Calculations on Nb4AuC2S (P-6m2) with DFT-r2SCAN (remark: metallic, and in good metals electrons carry most of the heat) yield an electronic thermal conductivity by Wiedemann Franz at 300 K of 16 W/(m K), a bulk over shear modulus of 2.09, a longitudinal sound speed of 6.08 km/s, a transverse sound speed of 3.29 km/s, a mean sound speed of 3.67 km/s, a Debye temperature of 449 K and a minimum lattice thermal conductivity of 1.2 W/(m K).
With DFT-r2SCAN, we obtain for VIrB₃ (Cmcm, #63) a mean Bader basin volume (V) of 8.4 Å³, a mean Bader basin volume (Ir) of 14.1 Å³ and a mean Bader basin volume (B) of 7.2 Å³.
With r2SCAN+rVV10, we obtain for BiAlSe₂ (R-3m, #166) a daylight through a 10 nm film of 36 %, a width of hyperbolic range of 1.28 eV and a mean interband ε2 from 800 to 2500 nm of 0.69.
Calculations on Cs₂AcF₆ (P-62m, #189) with DFT-r2SCAN yield a calculated band gap with spin-orbit coupling of 0.00 eV.
With r2SCAN+U, we obtain for K2Ni(H2P2O7)2·2H2O (P-1) a mean Bader charge (K) of 0.91 e, a mean Bader charge (Ni) of 1.44 e, a mean Bader charge (H) of 0.65 e, a mean Bader charge (P) of 3.87 e and a mean Bader charge (O) of -1.50 e.
With r2SCAN+U+rVV10, we obtain for (NH4)2MnCl4·2H2O (I-42m) an electron density of states mass of 0.41 m_e, an effective density of conduction states at 300 K of 6.6e+18 per cm³, a distance to the next conduction band of its spin of 0.27 eV, a hole mass of 2.8 m_e, a hole density of states mass of 4.4 m_e and an effective density of valence states at 300 K of 2.3e+20 per cm³.
Calculations on C28H46Ni (P-1) with r2SCAN+rVV10 yield a site moments (Ni) of 1.23 μB.
With DFT-r2SCAN, we obtain for KLiSi₂O₅ (P2₁, #4) an electron density of states mass of 0.51 m_e, an effective density of conduction states at 300 K of 9.1e+18 per cm³, a distance to the next conduction band of 2.20 eV, a hole mass of 18 m_e, a hole density of states mass of 21 m_e and an effective density of valence states at 300 K of 2.5e+21 per cm³.
With DFT-r2SCAN, we obtain for Fe₂Si₃ (P-3m1, #164) (remark: metallic, and in good metals electrons carry most of the heat) a bulk over shear modulus of 1.91, a longitudinal sound speed of 8.28 km/s, a transverse sound speed of 4.60 km/s, a mean sound speed of 5.12 km/s, a Debye temperature of 673 K and a minimum lattice thermal conductivity of 1.9 W/(m K).
With r2SCAN+U shifted to the HSE06 gap, we obtain for MgFeO(PO4) (Cc) a refractive index at long wavelengths of 1.82, an electronic permittivity of 3.31, a refractive index at 589 nm of 1.87, a birefringence at long wavelengths of 0.199, a birefringence at 589 nm of 0.250 and a Abbe number of 20.
Calculations on Pd8Cu2Bi (C2/m) with DFT-r2SCAN yield an electrons per atom (filled shells, Pd 4d) of 9.4, a band centre from the Fermi level (filled shells, Pd 4d) of -2.52 eV, an electrons per atom (filled shells, Cu 3d) of 9.8, a band centre from the Fermi level (filled shells, Cu 3d) of -2.01 eV, an electrons per atom (filled shells, Bi 6s) of 1.7 and a band centre from the Fermi level (filled shells, Bi 6s) of -11.64 eV.
With DFT-r2SCAN, we obtain for Rb₃IrH₆ (Fm-3m, #225) a mean electron effective mass of 0.59 m_e.
With r2SCAN+rVV10, we obtain for LaPS₄ (P2₁/c, #14) a nearest neighbours (P–S) of 2.00 Å and a nearest neighbours (La–S) of 2.87 Å.
Calculations on Fr₂PtPo₂ (Immm, #71) with r2SCAN+rVV10 yield a mean electron effective mass of 0.49 m_e.
Calculations on Pu₄Sn₃O₄ (I4/mmm, #139) with DFT-r2SCAN yield a nearest neighbours (Pu–O) of 2.29 Å, a nearest neighbours (Sn–Sn) of 3.04 Å and a nearest neighbours (Pu–Sn) of 3.43 Å.
With DFT-r2SCAN, we obtain for YTaGa (P4/nmm) a field gradient Vzz (Ga) of -1.78 ×10²¹ V/m², a field gradient's asymmetry (Ga) of 0.00, a quadrupole coupling size (Ga) of 7.37 MHz and a highest NQR line (Ga) of 3.68 MHz.
Calculations on Y₄As₂PTe (P2/m, #10) with r2SCAN+rVV10 yield an electrons per atom (filled shells, Y 4d) of 2.0, an electrons per atom (filled shells, As 4s) of 1.5, a band centre from the Fermi level (filled shells, As 4s) of -11.14 eV, an electrons per atom (filled shells, As 4p) of 4.0, a band centre from the Fermi level (filled shells, As 4p) of -3.03 eV and an electrons per atom (filled shells, P 3p) of 4.1.
With DFT-r2SCAN, we obtain for La₄Ni₂Au (Cc, #9) a volume of 26 Å³/atom.
With r2SCAN+rVV10 shifted to the HSE06 gap, we obtain for C₁₆H₁₄Br₂N₂ (P2₁/c, #14) a refractive index at 589 nm (along b) of 1.64, a refractive index at 589 nm (at 45° from c) of 1.83 and a refractive index at 589 nm (at 38° from a) of 2.27.
Calculations on LaSc2Zn (P4/mmm) with DFT-r2SCAN (remark: metallic, and in good metals electrons carry most of the heat) yield a bulk over shear modulus of 1.33, a longitudinal sound speed of 4.48 km/s, a transverse sound speed of 2.74 km/s, a mean sound speed of 3.03 km/s, a Debye temperature of 311 K and a minimum lattice thermal conductivity of 0.66 W/(m K).
With DFT-r2SCAN, we obtain for Mg₄Ir₂In₅ (P2/m, #10) a states at Fermi level with spin-orbit coupling of 0.38 per eV per atom.
Calculations on K₄Ru₂OF₁₀ (I4/mmm, #139) with DFT-r2SCAN yield an electrons per atom (filled shells, F 2p) of 5.6 and a band centre from the valence band top (filled shells, F 2p) of -4.19 eV.
With DFT-r2SCAN, we obtain for Na₂PdH₄ (I4/mmm, #139) a bulk modulus of 24 GPa.
With DFT-r2SCAN, we obtain for Ta₅VW₆ (Immm, #71) a volume of 16 Å³/atom.